Calculations on Hf4Ni3Cu (space group Pmm2, #25) with DFT-r2SCAN yield an average Bader volume of Hf of 14.5 Å^3, an average Bader volume of Ni of 18.0 Å^3 and an average Bader volume of Cu of 17.9 Å^3.